Relaxed structures from a DFT study of interstitial Cr at the Frank partial of vacancy type in Si (Fd-3m)

They can include metastable forms and reference structures, such as a clean host or a free molecule. Learned potentials proposed many of the starting structures, and made any amorphous part.

The defect in the dipole's cell (CrSi616, charge +1, net moment 5 μB), relaxed in r2SCAN:
617
Lattice="21.269 -20.057 -2.2998 19.0102 20.057 1.6686 0 0 15.3992" pbc="T T T"
Si 31.87 -7.054 -0.556
Si 34.045 -6.047 -0.587
Si 34.055 -3.652 -0.612
Si 29.666 -3.222 -0.601
Si 36.288 -2.788 -0.621
Si 22.998 -13.39 -0.361
Si 23.024 -11.04 -0.365
Si 29.718 -10.596 -0.447
Si 25.252 -10.178 -0.394
Si 25.27 -7.824 -0.394
Si 20.735 -7.3 -0.359
Si 27.467 -6.86 -0.427
Si 20.72 -4.994 -0.355
Si 27.525 -4.499 -0.439
Si 22.922 -4.222 -0.369
Si 18.59 -1.135 -0.368
Si 18.442 -17.277 -0.337
Si 20.715 -16.525 -0.345
Si 20.742 -14.176 -0.34
Si 16.191 -13.319 -0.301
Si 16.201 -10.958 -0.294
Si 18.483 -10.341 -0.329
Si 18.496 -8.023 -0.337
Si 14.019 -6.881 -0.294
Si 14.034 -4.547 -0.33
Si 16.34 -4.17 -0.345
Si 22.741 -1.945 -0.3
Si 11.762 -9.714 -0.195
Si 11.729 -7.326 -0.164
Cr 27.57 -1.884 -0.172
Si 24.838 -1.091 -0.224
Si 7.361 -6.053 -0.084
Si 24.842 1.175 -0.13
Si 7.394 -3.635 -0.043
Si 9.663 -2.886 -0.048
Si 2.822 -0.381 0.044
Si 27.12 1.41 0.031
Si 7.313 0.439 0.13
Si 9.549 -0.347 0.241
Si 30.77 0.393 1.111
Si 32.988 -0.424 1.207
Si 32.933 -2.864 1.316
Si 13.176 -1.367 1.275
Si 39.705 -0.379 1.305
Si 37.458 0.395 1.281
Si 30.737 -6.34 1.381
Si 30.769 -3.917 1.354
Si 15.454 -1.137 1.432
Si 30.632 2.928 1.378
Si 32.9 3.664 1.368
Si 32.927 6.082 1.408
Si 26.373 -13.259 1.538
Si 26.399 -10.883 1.527
Si 28.581 -9.887 1.487
Si 28.624 -7.498 1.491
Si 24.122 -7.143 1.54
Si 24.115 -4.814 1.543
Si 26.31 -3.865 1.523
Si 15.429 1.128 1.529
Si 28.556 7.356 1.488
Si 28.524 9.743 1.518
Si 21.865 -17.287 1.577
Si 24.123 -16.49 1.57
Si 17.323 -14.123 1.616
Si 24.144 -14.127 1.562
Si 19.6 -13.423 1.59
Si 19.624 -11.084 1.591
Si 21.879 -10.317 1.565
Si 15.111 -10.095 1.639
Si 21.893 -7.984 1.563
Si 15.106 -7.75 1.625
Si 17.396 -7.243 1.591
Si 17.415 -4.945 1.58
Si 19.634 -4.227 1.575
Si 12.966 -3.655 1.593
Si 19.605 -1.921 1.564
Si 21.748 -1.146 1.624
Si 17.537 1.951 1.604
Si 26.267 6.912 1.616
Si 21.802 10.36 1.65
Si 24.084 10.981 1.616
Si 24.097 13.342 1.625
Si 12.838 -10.645 1.712
Si 21.699 1.154 1.677
Si 17.358 4.23 1.678
Si 23.945 4.195 1.662
Si 12.775 4.422 1.738
Si 26.248 4.579 1.655
Si 19.558 5.008 1.669
Si 19.549 7.314 1.676
Si 14.994 7.808 1.714
Si 21.787 8.042 1.656
Si 15.027 10.168 1.715
Si 17.254 11.043 1.686
Si 17.285 13.395 1.683
Si 19.539 14.187 1.663
Si 19.568 16.537 1.67
Si 21.841 17.292 1.662
Si 8.415 -6.997 1.824
Si 10.659 -6.369 1.786
Si 10.662 -3.95 1.835
Si 25.976 -1.561 1.775
Si 23.84 1.924 1.779
Si 12.804 6.8 1.753
Si 10.57 10.597 1.768
Si 3.98 -3.552 1.911
Si 6.25 -2.802 1.9
Si 3.998 2.8 1.945
Si 10.694 3.147 1.933
Si 6.233 3.66 1.935
Si 6.243 6.054 1.91
Si 8.421 7.055 1.877
Si 6.198 -0.389 2.03
Si 27.684 0.117 1.992
Si 3.961 0.407 1.981
Si 10.566 0.681 2.223
Si 29.723 -0.664 2.946
Si 12.605 -0.117 3.142
Si 34.061 -3.653 3.244
Si 29.598 -3.134 3.24
Si 36.293 -2.788 3.232
Si 36.33 -0.394 3.2
Si 34.098 0.408 3.154
Si 31.873 -7.063 3.305
Si 34.046 -6.049 3.265
Si 34.038 2.823 3.277
Si 36.307 3.571 3.264
Si 29.627 3.981 3.342
Si 31.872 7.024 3.35
Si 29.72 -10.599 3.407
Si 27.478 -6.789 3.416
Si 27.518 -4.406 3.426
Si 16.451 -1.901 3.376
Si 14.222 1.585 3.449
Si 29.627 6.4 3.388
Si 18.445 -17.276 3.514
Si 20.717 -16.523 3.505
Si 20.745 -14.173 3.51
Si 23.001 -13.384 3.49
Si 16.189 -13.322 3.548
Si 23.03 -11.032 3.485
Si 18.482 -10.342 3.521
Si 25.259 -10.16 3.456
Si 18.495 -8.024 3.513
Si 25.29 -7.8 3.457
Si 20.734 -7.3 3.493
Si 20.727 -4.994 3.494
Si 14.034 -4.547 3.52
Si 16.34 -4.17 3.505
Si 22.93 -4.221 3.487
Si 18.593 -1.135 3.48
Si 18.544 1.165 3.531
Si 25.177 7.776 3.545
Si 25.175 10.12 3.533
Si 27.448 10.672 3.461
Si 16.2 -10.959 3.556
Si 14.019 -6.881 3.556
Si 22.728 -1.944 3.56
Si 20.685 1.938 3.594
Si 27.325 3.674 3.571
Si 13.975 3.87 3.638
Si 20.651 4.244 3.59
Si 16.163 4.822 3.613
Si 22.867 4.966 3.587
Si 16.161 7.149 3.631
Si 22.889 7.264 3.577
Si 18.387 7.997 3.606
Si 18.406 10.329 3.606
Si 13.886 10.887 3.646
Si 20.659 11.1 3.58
Si 13.914 13.263 3.636
Si 20.685 13.439 3.583
Si 16.141 14.137 3.612
Si 22.962 14.142 3.558
Si 16.162 16.501 3.605
Si 18.419 17.301 3.597
Si 11.762 -9.715 3.655
Si 11.73 -7.327 3.686
Si 24.816 -1.09 3.708
Si 24.842 1.176 3.727
Si 11.669 7.493 3.691
Si 11.707 9.883 3.687
Si 7.361 -6.053 3.766
Si 7.394 -3.635 3.807
Si 9.664 -2.885 3.802
Si 9.563 6.324 3.801
Si 2.822 -0.381 3.893
Si 0.575 0.393 3.87
Si 27.122 1.377 3.878
Si 7.368 2.875 3.864
Si 9.549 3.893 3.851
Si 7.313 0.439 3.981
Si 9.549 -0.347 4.091
Si 30.737 0.368 4.933
Si 32.971 -0.425 5.044
Si 13.178 -1.367 5.124
Si 37.465 0.397 5.135
Si 30.725 -6.318 5.221
Si 30.741 -3.885 5.173
Si 32.92 -2.863 5.16
Si 39.709 -0.379 5.158
Si 30.624 2.91 5.222
Si 32.893 3.657 5.218
Si 28.579 -9.875 5.333
Si 28.618 -7.484 5.328
Si 15.456 -1.137 5.28
Si 32.924 6.077 5.258
Si 28.556 7.355 5.337
Si 21.866 -17.286 5.428
Si 24.124 -16.489 5.42
Si 24.145 -14.125 5.412
Si 19.599 -13.423 5.44
Si 26.373 -13.255 5.387
Si 19.625 -11.084 5.441
Si 26.4 -10.878 5.375
Si 21.879 -10.317 5.414
Si 21.897 -7.984 5.413
Si 17.395 -7.244 5.441
Si 24.124 -7.139 5.388
Si 17.416 -4.946 5.429
Si 24.123 -4.812 5.402
Si 19.635 -4.228 5.424
Si 26.311 -3.86 5.376
Si 12.966 -3.655 5.443
Si 19.596 -1.922 5.417
Si 15.431 1.128 5.378
Si 28.524 9.742 5.368
Si 17.322 -14.123 5.465
Si 15.11 -10.096 5.489
Si 15.106 -7.751 5.475
Si 21.735 -1.148 5.483
Si 21.698 1.152 5.527
Si 17.538 1.951 5.452
Si 17.358 4.23 5.528
Si 23.947 4.195 5.512
Si 26.252 4.567 5.495
Si 19.558 5.008 5.519
Si 26.268 6.903 5.461
Si 19.549 7.314 5.525
Si 21.787 8.042 5.505
Si 21.802 10.36 5.499
Si 17.254 11.043 5.536
Si 24.083 10.982 5.465
Si 24.097 13.343 5.475
Si 17.285 13.396 5.533
Si 19.539 14.188 5.513
Si 19.568 16.538 5.52
Si 21.841 17.292 5.511
Si 12.837 -10.646 5.562
Si 10.659 -6.369 5.636
Si 26.082 -1.575 5.585
Si 23.837 1.925 5.635
Si 12.775 4.422 5.588
Si 12.804 6.8 5.604
Si 14.994 7.808 5.564
Si 15.027 10.168 5.566
Si 10.572 10.592 5.622
Si 8.415 -6.997 5.674
Si 10.663 -3.95 5.685
Si 6.25 -2.802 5.75
Si 8.422 7.054 5.729
Si 3.98 -3.551 5.761
Si 3.959 0.407 5.831
Si 3.997 2.8 5.795
Si 10.694 3.147 5.783
Si 6.233 3.66 5.786
Si 6.244 6.054 5.761
Si 6.197 -0.389 5.88
Si 27.691 0.136 5.868
Si 10.568 0.681 6.073
Si 29.722 -0.667 6.801
Si 36.321 -0.393 7.045
Si 12.607 -0.117 6.992
Si 34.085 0.406 6.996
Si 31.866 -7.05 7.145
Si 34.042 -6.046 7.113
Si 34.054 -3.65 7.088
Si 29.595 -3.135 7.088
Si 36.287 -2.787 7.08
Si 34.035 2.821 7.125
Si 36.305 3.57 7.113
Si 16.447 -1.901 7.227
Si 29.625 3.977 7.187
Si 29.627 6.397 7.236
Si 31.871 7.023 7.199
Si 23 -13.384 7.339
Si 23.03 -11.032 7.334
Si 29.717 -10.591 7.253
Si 25.259 -10.159 7.305
Si 25.292 -7.8 7.304
Si 20.735 -7.3 7.342
Si 27.482 -6.792 7.266
Si 20.726 -4.994 7.345
Si 27.516 -4.414 7.275
Si 22.926 -4.217 7.335
Si 18.587 -1.135 7.332
Si 14.224 1.584 7.298
Si 27.448 10.672 7.31
Si 18.442 -17.276 7.363
Si 20.716 -16.523 7.355
Si 20.744 -14.173 7.36
Si 16.188 -13.322 7.398
Si 16.2 -10.96 7.405
Si 18.482 -10.342 7.371
Si 18.496 -8.024 7.363
Si 14.018 -6.882 7.406
Si 14.035 -4.548 7.369
Si 16.341 -4.171 7.354
Si 22.747 -1.939 7.406
Si 18.541 1.165 7.381
Si 20.683 1.938 7.442
Si 27.322 3.682 7.423
Si 20.651 4.244 7.44
Si 22.867 4.967 7.435
Si 22.889 7.265 7.426
Si 25.178 7.774 7.39
Si 25.175 10.119 7.381
Si 20.659 11.1 7.43
Si 20.685 13.439 7.433
Si 22.962 14.142 7.408
Si 18.42 17.301 7.449
Si 11.761 -9.715 7.504
Si 11.729 -7.327 7.536
Si 24.851 -1.11 7.485
Si 13.975 3.87 7.488
Si 16.163 4.822 7.463
Si 16.161 7.149 7.48
Si 11.67 7.492 7.543
Si 18.387 7.997 7.455
Si 11.709 9.88 7.54
Si 18.406 10.329 7.456
Si 13.886 10.886 7.497
Si 13.915 13.263 7.487
Si 16.141 14.137 7.462
Si 16.164 16.5 7.457
Si 7.361 -6.053 7.615
Si 24.835 1.155 7.576
Si 7.394 -3.635 7.657
Si 9.663 -2.886 7.652
Si 2.822 -0.381 7.745
Si 0.575 0.393 7.723
Si 27.111 1.392 7.728
Si 7.368 2.875 7.714
Si 9.55 3.893 7.702
Si 9.563 6.324 7.652
Si 7.314 0.439 7.831
Si 9.549 -0.347 7.941
Si 30.739 0.369 8.781
Si 32.971 -0.425 8.895
Si 30.74 -3.884 9.018
Si 32.919 -2.862 9.009
Si 13.176 -1.366 8.975
Si 39.702 -0.379 9.007
Si 37.453 0.396 8.985
Si 30.724 -6.317 9.071
Si 15.454 -1.137 9.132
Si 30.623 2.911 9.069
Si 32.892 3.658 9.066
Si 32.924 6.077 9.107
Si 26.373 -13.255 9.237
Si 26.4 -10.879 9.224
Si 28.579 -9.876 9.185
Si 28.618 -7.485 9.179
Si 24.123 -7.139 9.236
Si 24.122 -4.812 9.248
Si 26.31 -3.861 9.222
Si 15.431 1.128 9.228
Si 28.555 7.355 9.184
Si 28.524 9.742 9.217
Si 21.865 -17.287 9.277
Si 24.123 -16.489 9.269
Si 17.321 -14.124 9.315
Si 24.145 -14.126 9.261
Si 19.599 -13.423 9.289
Si 19.624 -11.084 9.29
Si 21.879 -10.317 9.263
Si 15.11 -10.096 9.338
Si 21.896 -7.985 9.261
Si 15.106 -7.751 9.325
Si 17.396 -7.244 9.29
Si 17.417 -4.946 9.28
Si 19.635 -4.228 9.274
Si 12.966 -3.655 9.292
Si 19.599 -1.922 9.265
Si 21.74 -1.148 9.323
Si 17.538 1.951 9.302
Si 26.249 4.577 9.342
Si 26.266 6.911 9.31
Si 21.802 10.361 9.349
Si 24.084 10.98 9.314
Si 24.097 13.342 9.324
Si 12.837 -10.646 9.411
Si 26.074 -1.574 9.399
Si 21.692 1.152 9.377
Si 17.358 4.23 9.378
Si 23.945 4.195 9.359
Si 12.776 4.421 9.438
Si 19.558 5.008 9.368
Si 19.549 7.314 9.375
Si 14.994 7.808 9.414
Si 21.787 8.043 9.354
Si 15.027 10.167 9.416
Si 17.255 11.043 9.386
Si 17.285 13.395 9.384
Si 19.54 14.187 9.363
Si 19.569 16.538 9.37
Si 21.841 17.292 9.362
Si 8.415 -6.997 9.524
Si 10.659 -6.369 9.486
Si 10.663 -3.95 9.535
Si 23.831 1.925 9.473
Si 12.806 6.798 9.454
Si 10.568 10.601 9.468
Si 3.981 -3.552 9.611
Si 6.25 -2.802 9.6
Si 3.998 2.801 9.645
Si 10.694 3.147 9.633
Si 6.233 3.662 9.635
Si 6.244 6.056 9.61
Si 8.421 7.059 9.577
Si 6.198 -0.389 9.73
Si 27.682 0.133 9.702
Si 3.961 0.408 9.681
Si 10.567 0.681 9.922
Si 29.709 -0.665 10.641
Si 12.605 -0.117 10.842
Si 34.057 -3.65 10.935
Si 29.59 -3.13 10.93
Si 36.289 -2.787 10.929
Si 36.313 -0.393 10.9
Si 34.073 0.407 10.852
Si 31.868 -7.056 10.991
Si 34.042 -6.046 10.963
Si 34.032 2.822 10.975
Si 36.304 3.569 10.963
Si 29.624 3.98 11.033
Si 31.87 7.023 11.048
Si 29.718 -10.596 11.101
Si 27.478 -6.791 11.116
Si 27.515 -4.41 11.122
Si 16.449 -1.901 11.077
Si 14.223 1.584 11.149
Si 29.626 6.399 11.084
Si 18.443 -17.276 11.212
Si 20.716 -16.523 11.204
Si 20.744 -14.173 11.209
Si 23 -13.385 11.189
Si 16.187 -13.322 11.248
Si 23.029 -11.033 11.183
Si 18.482 -10.343 11.22
Si 25.258 -10.161 11.154
Si 18.495 -8.024 11.212
Si 25.291 -7.801 11.152
Si 20.735 -7.301 11.19
Si 20.727 -4.995 11.196
Si 14.034 -4.548 11.219
Si 16.339 -4.17 11.203
Si 22.93 -4.221 11.184
Si 18.59 -1.135 11.181
Si 18.54 1.165 11.232
Si 25.177 7.776 11.242
Si 25.175 10.12 11.232
Si 27.448 10.672 11.16
Si 16.199 -10.96 11.255
Si 14.018 -6.882 11.255
Si 22.733 -1.944 11.255
Si 24.829 -1.095 11.284
Si 20.681 1.939 11.292
Si 27.32 3.693 11.268
Si 13.975 3.869 11.338
Si 20.651 4.245 11.289
Si 16.163 4.822 11.313
Si 22.867 4.967 11.283
Si 16.161 7.148 11.331
Si 22.889 7.265 11.276
Si 18.387 7.996 11.305
Si 18.406 10.329 11.306
Si 13.885 10.887 11.346
Si 20.659 11.1 11.28
Si 13.913 13.264 11.335
Si 20.686 13.438 11.283
Si 16.14 14.138 11.311
Si 22.963 14.141 11.258
Si 16.162 16.501 11.304
Si 18.419 17.301 11.297
Si 11.762 -9.715 11.354
Si 11.729 -7.327 11.386
Si 24.82 1.167 11.424
Si 11.669 7.494 11.39
Si 11.707 9.883 11.385
Si 7.361 -6.053 11.465
Si 7.395 -3.635 11.507
Si 9.664 -2.886 11.502
Si 27.096 1.401 11.549
Si 9.562 6.325 11.5
Si 2.821 -0.381 11.593
Si 0.574 0.393 11.57
Si 7.368 2.876 11.563
Si 9.549 3.894 11.55
Si 7.314 0.439 11.68
Si 9.549 -0.348 11.791
Si 30.699 0.379 12.626
Si 30.757 -3.897 12.838
Si 13.177 -1.367 12.825
Si 32.947 -0.423 12.751
Si 37.459 0.396 12.832
Si 30.728 -6.327 12.918
Si 32.925 -2.861 12.857
Si 39.706 -0.379 12.855
Si 30.616 2.922 12.921
Si 32.89 3.657 12.917
Si 28.579 -9.884 13.033
Si 28.619 -7.494 13.022
Si 15.455 -1.137 12.981
Si 32.922 6.077 12.957
Si 28.556 7.355 13.035
Si 21.865 -17.287 13.126
Si 24.123 -16.49 13.119
Si 24.144 -14.127 13.11
Si 19.599 -13.423 13.139
Si 26.373 -13.259 13.086
Si 19.624 -11.084 13.14
Si 26.399 -10.883 13.073
Si 21.879 -10.318 13.113
Si 21.895 -7.985 13.111
Si 17.396 -7.243 13.14
Si 24.124 -7.143 13.084
Si 17.414 -4.946 13.129
Si 24.123 -4.814 13.103
Si 19.632 -4.227 13.122
Si 26.316 -3.854 13.072
Si 12.966 -3.655 13.143
Si 19.599 -1.921 13.116
Si 15.43 1.128 13.079
Si 28.524 9.743 13.067
Si 17.322 -14.123 13.164
Si 15.111 -10.095 13.188
Si 15.106 -7.751 13.175
Si 26.03 -1.542 13.21
Si 21.74 -1.145 13.175
Si 21.69 1.155 13.228
Si 17.537 1.951 13.153
Si 17.358 4.23 13.228
Si 23.945 4.197 13.209
Si 26.249 4.576 13.195
Si 19.558 5.008 13.218
Si 26.266 6.911 13.161
Si 19.549 7.314 13.225
Si 21.787 8.042 13.205
Si 21.803 10.36 13.2
Si 17.254 11.043 13.236
Si 24.084 10.981 13.165
Si 24.097 13.343 13.174
Si 17.284 13.395 13.233
Si 19.539 14.187 13.213
Si 19.568 16.538 13.219
Si 21.841 17.292 13.211
Si 12.837 -10.644 13.261
Si 10.659 -6.369 13.336
Si 23.829 1.928 13.33
Si 12.775 4.422 13.288
Si 12.804 6.8 13.303
Si 14.994 7.808 13.263
Si 15.027 10.168 13.265
Si 10.57 10.597 13.316
Si 8.415 -6.997 13.373
Si 10.662 -3.95 13.385
Si 6.25 -2.802 13.449
Si 8.421 7.056 13.427
Si 3.98 -3.552 13.461
Si 27.705 0.195 13.545
Si 3.96 0.407 13.53
Si 3.998 2.8 13.494
Si 10.694 3.147 13.482
Si 6.233 3.66 13.485
Si 6.244 6.054 13.458
Si 6.197 -0.389 13.579
Si 10.566 0.681 13.772
Si 29.76 -0.649 14.545
Si 36.318 -0.394 14.742
Si 12.605 -0.117 14.692
Si 34.081 0.407 14.695
Si 34.034 2.822 14.824
Si 36.305 3.569 14.812
Si 16.449 -1.901 14.927
Si 29.625 3.982 14.891
Si 29.627 6.402 14.937
Si 31.872 7.024 14.899
Si 14.222 1.585 14.998
Si 27.448 10.672 15.01
Si 18.54 1.165 15.083
Si 20.681 1.939 15.145
Si 27.319 3.706 15.128
Si 20.651 4.245 15.14
Si 22.867 4.967 15.135
Si 22.889 7.264 15.127
Si 25.178 7.775 15.093
Si 25.175 10.119 15.082
Si 20.659 11.1 15.13
Si 20.685 13.439 15.132
Si 22.962 14.142 15.108
Si 18.419 17.3 15.147
Si 13.974 3.87 15.188
Si 16.163 4.822 15.163
Si 16.161 7.149 15.18
Si 11.669 7.493 15.24
Si 18.387 7.997 15.155
Si 11.707 9.883 15.235
Si 18.406 10.329 15.156
Si 13.886 10.887 15.195
Si 13.914 13.264 15.184
Si 16.14 14.137 15.161
Si 16.162 16.5 15.154
Si 0.575 0.393 15.419
Si 7.368 2.875 15.413
Si 9.549 3.893 15.4
Si 9.563 6.324 15.35
